Simulation summary

formula  space group  system  theory  remark  result  expt.
In2GaAs2Sb  Pmm2, no. 25  substitutional Si on the Ga site (next to 4 As), 1 out of 4  MACE-MPA-0 (machine-learned potential)  -  substitution energy 1.10 eV  -
intermetallic MgZr2Mo  P4/mmm, no. 123  (110) slab, thickness t = 9.6 Å  r²SCAN+SOC  -  calculated band gap 0.00 eV  -
Hf2Zr2S7Se  P3m1, no. 156  -  HSE06+D3(BJ)  -  calculated largest energy gap near the Fermi level 1.057 eV; calculated energy gap between occupied and unoccupied states 1.057 eV  -
Cd3ZnS3Te  Cm, no. 8  (010) slab, thickness t = 4.1 Å  DFT-LDA  doubtful: it includes the strain energy of another functional's geometry  γ_surf 0.37 J m-2  -
intermetallic Sc4Co2Au  R-3m, no. 166  (0001) slab, thickness t = 7.1 Å  GGA-PBEsol  -  electronic DOS in a window of about ±0.2 eV centered on the Fermi energy 0.864 states/eV per atom  -
intermetallic MnFePtNi3  P4mm, no. 99  (110) slab, thickness t = 3.7 Å  HSE06 hybrid DFT  -  calculated band gap 0.00 eV  -
FeAlSi  I4mm  neutral Fe-on-Si antisite, 27-atom cell, from the pure elements  PET-OMat-S (machine-learned potential)  -  ΔE_f 0.04 eV  -
Sr2AuAl  R3m  (11-20) surface, 6.7 Å film  HSE06 hybrid DFT  -  calculated band gap 0.00 eV  -
rhodium antimonide (RhSb2)  P21/c, no. 14  (001) slab, thickness t = 6.0 Å  HSE06 hybrid DFT  doubtful: it includes the strain energy of another functional's geometry  γ_surf 0.75 J m-2  -
strontium platinum hydride (Sr2PtH4)  I4/mmm, no. 139  neutral Pt monovacancy, pure-element reservoirs, 35-atom supercell  BEEF-vdW  doubtful: it includes the strain energy of another functional's geometry  ΔE_f 1.89 eV  -
Cd4ZnSTe4  Cm, no. 8  -  GGA-PBEsol  -  calculated largest energy gap near the Fermi level 0.584 eV; calculated energy gap between occupied and unoccupied states 0.584 eV  -
cesium actinium fluoride (CsAc2F7)  Cmmm, no. 65  (100) slab, thickness t = 11.6 Å  PET-MAD-S 1.6 (machine-learned potential)  -  γ_surf 0.41 J m-2  -
Sb8Se3  C2/m, no. 12  substitutional Br on the Se site (3-fold site), 1 out of 9  rVV10  -  electronic DOS in a window of about ±0.4 eV centered on the Fermi energy 0.276 states/eV per atom  -
sodium scandium indium chloride (NaScIn2Cl6)  R3, no. 146  neutral Sc antisite on the In site (site 1 of 2), pure-element reservoirs, 30-atom supercell  PET-OMat-S (machine-learned potential)  -  ΔE_f -0.51 eV  -
Fe14CoPt  Pm-3m  neutral Pt-on-Fe antisite (site 3 of 3), 32-atom cell, from the pure elements  SevenNet-l3i5 (machine-learned potential)  -  ΔE_f -1.42 eV  -
NaAg3ZrSeS3  R3m, no. 160  -  r²SCAN+rVV10  -  m_e* 0.33 mₑ  -
GaAl3As4  R3m  neutral Al vacancy (site 3 of 3), under -2% of biaxial strain in the (0001) plane ({111} on the underlying cubic axes), 32-atom cell  DFT-LDA  doubtful  total magnetization of the cell 0.000 μ_B; largest single-site spin moment (m_max) 0.000 μ_B  -
Sc2Ga2GeO8  C2/m, no. 12  neutral O monovacancy (next to 3 Ga and 1 Sc), 26-atom supercell  M08-HX  -  calculated largest energy gap near the Fermi level 6.027 eV; calculated energy gap between occupied and unoccupied states 6.027 eV  -
barium titanium oxide (Ba3Ti2O6)  I4/mmm, no. 139  (101) slab, thickness t = 7.8 Å  GGA-PBEsol  -  γ_surf 0.90 J m-2  -
intermetallic Y3RhIn2Al3  P-62m, no. 189  (10-10) slab, thickness t = 12.3 Å  MGGAC  -  work function Φ 3.63 eV  -
hafnium tin sulfide (HfSn2S6)  P-31m, no. 162  two-dimensional structure, 1 layer thick  HISS  -  IP 7.92 eV  -
copper aluminum selenide (CuAlSe2)  R3m, no. 160  (11-20) slab, thickness t = 11.9 Å  HSEsol  -  calculated band gap 1.40 eV  bulk CuAlSe2 (I-42d): band gap 2.67 eV (direct)
barium silver selenide (Ba2Ag2Se3)  P-1, no. 2  substitutional Cd on the Ag site (site 2 of 2), 1 out of 8  MACE-MPA-0 (machine-learned potential)  -  substitution energy -0.01 eV  -
Cu2CdIn2Se5  P1  neutral Cu vacancy (site 2 of 2), 30-atom cell  HSE06 hybrid DFT  -  calculated largest energy gap near the Fermi level 0.824 eV; calculated energy gap between occupied and unoccupied states 0.000 eV  -
intermetallic CaYPd4Al2  P-6m2, no. 187  (11-20) slab, thickness t = 10.8 Å  HSE12s  -  work function Φ 3.74 eV  -
PdAu  Pmma  (100) surface, 11.7 Å film  optB88-vdW  doubtful: it includes the strain energy of another functional's geometry  γ_surf 1.28 J m-2  -
ordered Cs0.5Li0.5I  P4/nmm, no. 129  (100) slab, thickness t = 11.0 Å  HISS  -  calculated minimum direct band gap 5.227 eV  -
lanthanum tantalum oxide (LaTa4O12)  Im-3m, no. 229  neutral H interstitial, pure-element reservoirs, 34-atom supercell  MACE-MPA-0 (machine-learned potential)  -  ΔE_f 1.87 eV  -
manganese germanide (Mn3Ge2)  R-3m, no. 166  -  GGA-PBEsol  -  electronic DOS in a window of about ±0.4 eV centered on the Fermi energy 0.979 states/eV per atom; spin polarization near the Fermi level 42.12 %; largest single-site spin moment (m_max) 1.035 μ_B  -
yttrium lutetium scandium oxide (Y2LuScO6)  P-6m2, no. 187  neutral Y monovacancy, pure-element reservoirs, 30-atom supercell  r2SCAN meta-GGA  -  ΔE_f 13.78 eV  -
intermetallic Ir2CoAl4  R-3m, no. 166  (0001) slab, thickness t = 13.3 Å  HSE06 hybrid DFT  doubtful: it includes the strain energy of another functional's geometry  γ_surf 1.62 J m-2  -
intermetallic Ta4Co3Ru5Al4  P-43m, no. 215  -  PET-OMat-S (machine-learned potential)  -  ΔH_f -0.58 eV per atom  -